| Compound | System | Theory | Remark | Switching barrier [meV per formula unit] |
|---|---|---|---|---|
| noncentrosymmetric orthorhombic Pca2₁ polymorph of ZrO2 | (101) film, 0% biaxial strain, homogeneous switching with exchange of the polar and spacer layers | r2SCAN+rVV10 | not checked against measurements; another path to the same state is lower | 75.8 |